Calculated properties

Compound & Symmetry & System & Theory & Remark & Result \\
\hline
Sc$_3$In$_3$Al$_2$N$_8$ & P2/m, #10 & -3% uniaxial strain parallel to [010] & DFT (r2SCAN) & - & maximum first-shell Al–neighbour separation r$_{max}$ 2.260 angstrom; average strain perpendicular to the loading direction 0.772 % \\
Zr$_2$TiIr$_2$In$_3$ & Amm2, #38 & - & DFT (PBEsol) & - & average volume per atom 18.9 Å³/atom \\
PdCd & Pm-3m & - & optB88-vdW & without LO-TO splitting & highest phonon wavenumber at q = 0 (without LO–TO splitting) 155 cm-1 \\
CsLiHgS$_2$ & I$\bar{4}$m2, #119 & - & hybrid DFT (HSE06) & - & average volume per atom 26.2 Å³/atom \\